First-principles data

AlGeS (R-3m, rhombohedral) | r²SCAN | r2SCAN band gap without spin-orbit coupling: 0.61 eV